DFT results

1. luzonite-type Ga$_3$AlAs$_4$, interstitial Ni atom (Ni$_{\mathrm{i}}$), an ordered alloy: r2SCAN (remark: a lower state may be missing) number of singly occupied orbitals in the +1 charge state 1, number of singly occupied orbitals in the 0 charge state 0.0, Ni site-projected magnetic moment inside the PAW augmentation sphere, defect charge +1 0.59 μ_B
2. Pb$_2$ZrTiO$_6$ (lead zirconate titanate 50/50) (R3m, no. 160), substitutional Pd on the Zr site (Pd$_{\mathrm{Zr}}$): r2SCAN (remark: a lower state may be missing; the spin is unsure) number of singly occupied orbitals in the +5 charge state 1
3. MgZn$_7$Se$_8$ (F$\bar{4}$3m, no. 216), substitutional In on the Zn site (In$_{\mathrm{Zn}}$), an ordered alloy, on the 4b site with 4 Se neighbours at a mean 2.47 Å: r2SCAN number of singly occupied orbitals in the +1 charge state 0.0, number of singly occupied orbitals in the 0 charge state 1
4. ceria (ceric oxide), interstitial Ar atom (Ar$_{\mathrm{i}}$): r2SCAN (remark: the spin is unsure; a lower state may be missing; the guest may have taken a host atom's site) number of singly occupied orbitals in the +2 charge state 2, Ar site-projected magnetic moment inside the PAW augmentation sphere, defect charge +2 0.00 μ_B
5. antiferroelectric lead(II) zirconate, interstitial Co atom (Co$_{\mathrm{i}}$): r2SCAN (remark: a lower state may be missing) number of singly occupied orbitals in the +5 charge state 2, number of singly occupied orbitals in the +3 charge state 2, number of singly occupied orbitals in the +2 charge state 1, number of singly occupied orbitals in the +1 charge state 2, number of singly occupied orbitals in the 0 charge state 1, number of singly occupied orbitals in the -1 charge state 0.0
6. zinc-blende cadmium(II) telluride (F$\bar{4}$3m, no. 216), substitutional Re on the Cd site (Re$_{\mathrm{Cd}}$): r2SCAN+rVV10 (remark: the spin is unsure) number of singly occupied orbitals in the +1 charge state 0.0, number of singly occupied orbitals in the 0 charge state 1
7. Si$_2$CN$_4$ (silicon carbodiimide nitride) (Aea2, no. 41), substitutional Mo on the C site (Mo$_{\mathrm{C}}$): r2SCAN (remark: the spin is unsure) number of singly occupied orbitals in the -4 charge state 0.0, Mo site-projected magnetic moment inside the PAW augmentation sphere, defect charge +1 0.83 μ_B, Mo site-projected magnetic moment inside the PAW augmentation sphere, defect charge 0 1.55 μ_B, Mo site-projected magnetic moment inside the PAW augmentation sphere, defect charge -1 0.72 μ_B, Mo site-projected magnetic moment inside the PAW augmentation sphere, defect charge -3 0.60 μ_B
8. In$_3$AlAs$_4$ (P$\bar{4}$3m, no. 215), substitutional Sr on the In site (Sr$_{\mathrm{In}}$), an ordered alloy: r2SCAN+rVV10 number of singly occupied orbitals in the 0 charge state 1, number of singly occupied orbitals in the -1 charge state 0.0
9. Mg$_3$CdTe$_4$ (P$\bar{4}$3m, no. 215), substitutional Ge on the Mg site (Ge$_{\mathrm{Mg}}$), an ordered alloy: r2SCAN+rVV10 number of singly occupied orbitals in the +2 charge state 0.0, number of singly occupied orbitals in the +1 charge state 1, number of singly occupied orbitals in the 0 charge state 0.0, Ge site-projected magnetic moment inside the PAW augmentation sphere, defect charge +1 0.13 μ_B
10. beta-trisilicon tetranitride, substitutional Y on the Si site (Y$_{\mathrm{Si}}$): r2SCAN (remark: the spin is unsure) number of singly occupied orbitals in the -3 charge state 0.0
11. cristobalite-like germanium(IV) selenide (I$\bar{4}$2d, no. 122), interstitial Ta atom (Ta$_{\mathrm{i}}$): r2SCAN+rVV10 (remark: the spin is unsure; a lower state may be missing) number of singly occupied orbitals in the +3 charge state 2, number of singly occupied orbitals in the +2 charge state 1, number of singly occupied orbitals in the 0 charge state 1, number of singly occupied orbitals in the -2 charge state 1, number of singly occupied orbitals in the -3 charge state 0.0, Ta site-projected magnetic moment inside the PAW augmentation sphere, defect charge +3 1.10 μ_B
12. Al$_4$Sb$_3$As (P$\bar{4}$3m, no. 215), substitutional B on the Sb site (B$_{\mathrm{Sb}}$), an ordered alloy: r2SCAN+rVV10 number of singly occupied orbitals in the -1 charge state 1, number of singly occupied orbitals in the -2 charge state 0.0, B site-projected magnetic moment inside the PAW augmentation sphere, defect charge -1 0.19 μ_B
13. α-dibismuth triselenide, substitutional Co on the Bi site (Co$_{\mathrm{Bi}}$): r2SCAN+rVV10 number of singly occupied orbitals in the -1 charge state 3, Co site-projected magnetic moment inside the PAW augmentation sphere, defect charge -1 2.41 μ_B
14. BiSbTe3 (P2/m), C on Bi's site, an ordered alloy: r2SCAN+rVV10 number of singly occupied orbitals in the +1 charge state 0.0, number of singly occupied orbitals in the 0 charge state 1, number of singly occupied orbitals in the -1 charge state 0.0, C site-projected magnetic moment inside the PAW augmentation sphere, defect charge 0 0.23 μ_B
15. GaAl$_3$P$_4$ (P$\bar{4}$3m, no. 215), substitutional Pt on the Al site (Pt$_{\mathrm{Al}}$), an ordered alloy: r2SCAN (remark: the spin is unsure) number of singly occupied orbitals in the +2 charge state 1, number of singly occupied orbitals in the -2 charge state 1, Pt site-projected magnetic moment inside the PAW augmentation sphere, defect charge +2 0.25 μ_B, Pt site-projected magnetic moment inside the PAW augmentation sphere, defect charge -2 0.34 μ_B
16. InAl$_3$As$_4$ (P$\bar{4}$3m, no. 215), substitutional Ru on the Al site (Ru$_{\mathrm{Al}}$), an ordered alloy: r2SCAN (remark: the spin is unsure) number of singly occupied orbitals in the +1 charge state 0.0, number of singly occupied orbitals in the 0 charge state 1, number of singly occupied orbitals in the -2 charge state 3, Ru site-projected magnetic moment inside the PAW augmentation sphere, defect charge 0 0.66 μ_B, Ru site-projected magnetic moment inside the PAW augmentation sphere, defect charge -2 1.83 μ_B
17. 3R-moly disulfide, substitutional I on the S site (I$_{\mathrm{S}}$), on the 3a site with 3 Mo neighbours at a mean 2.40 Å: r2SCAN+rVV10 (remark: the spin is unsure) number of singly occupied orbitals in the +1 charge state 0.0, number of singly occupied orbitals in the 0 charge state 1, number of singly occupied orbitals in the -1 charge state 2, I site-projected magnetic moment inside the PAW augmentation sphere, defect charge 0 0.05 μ_B, I site-projected magnetic moment inside the PAW augmentation sphere, defect charge -1 0.09 μ_B
18. Al$_7$BN$_8$ (Cm, no. 8), substitutional Ca on the B site (Ca$_{\mathrm{B}}$), an ordered alloy: r2SCAN number of singly occupied orbitals in the 0 charge state 1, number of singly occupied orbitals in the -1 charge state 0.0
19. As$_2$Se$_3$ (diarsenic triselenide) (C2/m, no. 12), substitutional Re on the As site (Re$_{\mathrm{As}}$), on the 4i site with 6 Se neighbours at a mean 2.68 Å: r2SCAN+rVV10 (remark: the spin is unsure) number of singly occupied orbitals in the +2 charge state 2, number of singly occupied orbitals in the +1 charge state 3, number of singly occupied orbitals in the -1 charge state 1, Re site-projected magnetic moment inside the PAW augmentation sphere, defect charge +2 1.37 μ_B, Re site-projected magnetic moment inside the PAW augmentation sphere, defect charge +1 2.00 μ_B, Re site-projected magnetic moment inside the PAW augmentation sphere, defect charge -1 0.68 μ_B
20. zircon-type ZrSiO$_4$, substitutional Ag on the Si site (Ag$_{\mathrm{Si}}$): r2SCAN (remark: the spin is unsure) number of singly occupied orbitals in the +2 charge state 1, number of singly occupied orbitals in the 0 charge state 1, number of singly occupied orbitals in the -1 charge state 0.0, number of singly occupied orbitals in the -2 charge state 1, number of singly occupied orbitals in the -3 charge state 0.0
21. InAlP$_2$ (P$\bar{4}$m2, no. 115), substitutional C on the In site (C$_{\mathrm{In}}$): r2SCAN number of singly occupied orbitals in the +1 charge state 0.0, number of singly occupied orbitals in the 0 charge state 1, number of singly occupied orbitals in the -1 charge state 0.0, C site-projected magnetic moment inside the PAW augmentation sphere, defect charge 0 0.34 μ_B
22. Ga7AlAs8 (F-43m), interstitial N, an ordered alloy: r2SCAN (remark: a lower state may be missing) number of singly occupied orbitals in the +1 charge state 0.0, number of singly occupied orbitals in the 0 charge state 1, number of singly occupied orbitals in the -1 charge state 0.0
23. c-boron monoarsenide, substitutional Sr on the B site (Sr$_{\mathrm{B}}$): r2SCAN number of singly occupied orbitals in the +1 charge state 0.0, number of singly occupied orbitals in the 0 charge state 1, number of singly occupied orbitals in the -1 charge state 0.0, Sr site-projected magnetic moment inside the PAW augmentation sphere, defect charge 0 0.03 μ_B
24. MgZnSe2 (P-4m2), Rh on Mg's site, an ordered alloy: r2SCAN+rVV10 (remark: the spin is unsure) number of singly occupied orbitals in the +2 charge state 1, number of singly occupied orbitals in the +1 charge state 2, number of singly occupied orbitals in the 0 charge state 3, number of singly occupied orbitals in the -1 charge state 2, Rh site-projected magnetic moment inside the PAW augmentation sphere, defect charge +2 0.60 μ_B, Rh site-projected magnetic moment inside the PAW augmentation sphere, defect charge +1 1.22 μ_B